DFT results

| Crystal | Symmetry | Theory | Formation energy [eV/atom] |
|---|---|---|---|
| monoclinic Ag2CdGeS3Se | Cm, No. 8 | DFT (LDA) | -0.35 |